According to ωB97X-D3(BJ), gaseous OsBr4⁺ (doublet, cation of: osmium tetrabromide) has a Hirshfeld partial charge on osmium of 0.37 e, a Hirshfeld charge q(Br) per atom of 0.16 e, a Hirshfeld spin population ρ_spin(Os) of 0.57 and an integrated spin density on each Br atom (Hirshfeld partitioning) of 0.11. According to ωB97X-D3(BJ), gaseous OsOCl⁺ (triplet, cation of: chlorooxoosmium) (remark: a ground state's spin is unsure) has a Hirshfeld partial charge on osmium of 0.89 e, a Hirshfeld partial charge on oxygen of -0.03 e, a Hirshfeld partial charge on chlorine of 0.15 e, a Hirshfeld spin population ρ_spin(Os) of 1.75, a Hirshfeld spin population ρ_spin(O) of 0.12 and a Hirshfeld spin population ρ_spin(Cl) of 0.13. At the ωB97X-D3(BJ) level, gaseous OsO2F (name: fluorodioxoosmium) shows a Hirshfeld partial charge on osmium of 0.65 e, a Hirshfeld charge q(O) per atom of -0.23 e, a Hirshfeld partial charge on fluorine of -0.19 e, a Hirshfeld spin population ρ_spin(Os) of 0.70, an integrated spin density on each O atom (Hirshfeld partitioning) of 0.10 and a Hirshfeld spin population ρ_spin(F) of 0.10. At the ωB97X-D3(BJ) level, gaseous Os(OH)2⁻ (quartet, anion of: dihydroxoosmium) shows a Hirshfeld partial charge on osmium of -0.29 e, a Hirshfeld charge per hydroxo ligand of -0.36 e, a Hirshfeld spin population ρ_spin(Os) of 2.70 and a Hirshfeld spin population per hydroxo ligand of 0.15. At the ωB97X-D3(BJ) level, gaseous OsOF3⁺ (triplet, cation of: trifluorooxoosmium) shows a Hirshfeld partial charge on osmium of 1.17 e, a Hirshfeld partial charge on oxygen of -0.03 e, a Hirshfeld charge q(F) per atom of -0.05 e, a Hirshfeld spin population ρ_spin(Os) of 1.32, a Hirshfeld spin population ρ_spin(O) of 0.19 and an integrated spin density on each F atom (Hirshfeld partitioning) of 0.18. At the ωB97X-D3(BJ) level, gaseous OsBr4 (name: osmium tetrabromide) (remark: a ground state's spin is unsure) shows a Hirshfeld partial charge on osmium of 0.25 e and a Hirshfeld charge q(Br) per atom of -0.06 e.